DFT results

## La$_2$MoO$_6$ (lanthanum molybdenum oxide) (P2$_1$/c), vanadium replacing Mo, substitution level 1/4
r2SCAN results
ΔE$_{sub}$: 0.8 eV

## C1 N2 Nb2 W1 (P-6m2), P replacing N, substitution level 1/8
r2SCAN results
ΔE$_{sub}$: 2.1 eV

## magnesium aluminate spinel (Fd-3m), Cu replacing Al, substitution level 1/16
HSE06 results
remark: doubtful: it includes the strain energy of another functional's geometry
ΔE$_{sub}$: 7.2 eV

## In8 S7 Se1 (Pm), As replacing S (site 4 of 7), substitution level 1/14
PBEsol results
remark: doubtful: it relaxed to a cell whose proportions differ from the given one's by over 8%
ΔE$_{sub}$: 1.6 eV

## TlSnCl3 (R3c), Se substituting for Cl, 1 in 18
PBEsol results
ΔE$_{sub}$: 1.9 eV

## B1 Cu1 S1 Se1 (I2$_1$2$_1$2$_1$), Si replacing B, substitution level 1/10
LDA results
remark: doubtful: it includes the strain energy of another functional's geometry
ΔE$_{sub}$: 1.5 eV

## Zr-Cu-Ga compound ZrCu$_2$Ga (P6$_3$/mmc), Ti replacing Zr, substitution level 1/8
r2SCAN results
ΔE$_{sub}$: 0.6 eV

## Hf-Ti-Al compound Hf$_2$Ti$_2$Al$_3$ (Cmmm), Zr replacing Hf, substitution level 1/8
r2SCAN+D3(BJ)-ATM results
ΔE$_{sub}$: 0.0 eV

## Ge4 S1 Te3 (Cm), Sb replacing Te (site 1 of 4), substitution level 1/12
LDA results
ΔE$_{sub}$: 0.6 eV

## C2 Ca2 Co1 N2 (Ibam), Al replacing Co, substitution level 1/4
HSE06 results
ΔE$_{sub}$: 1.7 eV

## Au1 Cl2 Cs4 H1 (P2/m), Br replacing Cl (site 1 of 2), substitution level 1/8
PBEsol results
ΔE$_{sub}$: 0.2 eV

## As4 Cd2 Ge1 (Pnma), Ag replacing Cd, substitution level 1/8
LDA results
ΔE$_{sub}$: 0.5 eV

## B1 lead sulfide, Rh replacing Pb, substitution level 1/16
PBEsol results
remark: doubtful
ΔE$_{sub}$: 2.3 eV

## Na$_2$SrThTe$_4$ (sodium strontium thorium telluride) (P2/m), Cl replacing Te (next to 3 Na, 1 Sr and 2 Th), substitution level 1/16
PBEsol results
remark: doubtful
ΔE$_{sub}$: -0.5 eV

## ilmenite-type calcium stannate, Hf replacing Ca, substitution level 1/6
r2SCAN-L results
remark: doubtful: it includes the strain energy of another functional's geometry
ΔE$_{sub}$: -0.1 eV

## anti-ThCr2Si2-type La$_2$BiO$_2$, Li replacing Bi, substitution level 1/5
r2SCAN+SOC results
ΔE$_{sub}$: 1.4 eV

## stannite silver zinc tin sulfide, Pt replacing Ag, substitution level 1/8
r2SCAN+rVV10 results
remark: doubtful: it includes the strain energy of another functional's geometry
ΔE$_{sub}$: 1.5 eV

## La-Ru-Ga compound La$_5$Ru$_3$Ga$_2$ (I2$_1$3), In replacing Ga, substitution level 1/8
r2SCAN results
ΔE$_{sub}$: 0.3 eV

## Ba$_2$RhAgN (barium rhodium silver nitride) (P4/mmm), O replacing N, substitution level 1/6
PBEsol results
ΔE$_{sub}$: -2.4 eV

## TaNb$_2$VN$_4$ (tantalum niobium vanadium nitride) (P-6m2), W replacing vanadium, substitution level 1/4
PET-OMat-S (machine-learned potential) results
ΔE$_{sub}$: 1.2 eV

## hafnium disulfide (I4$_1$/amd), As replacing S, substitution level 1/16
r2SCAN results
remark: doubtful: it includes the strain energy of another functional's geometry
ΔE$_{sub}$: 3.1 eV

## V-Ir-Zn compound V$_2$Ir$_3$Zn (P4/mmm), Al replacing Zn, substitution level 1/4
LDA results
remark: doubtful: it includes the strain energy of another functional's geometry
ΔE$_{sub}$: -1.3 eV

## NpCu$_2$Ge$_2$ (neptunium copper germanide) (I4/mmm), Ni replacing Cu, substitution level 1/10
SevenNet-0 (machine-learned potential) results
ΔE$_{sub}$: -0.9 eV

## BeAg2SiTe4 (I-4), In substituting for Si, 1 in 4
r2SCAN+rVV10 results
ΔE$_{sub}$: -0.3 eV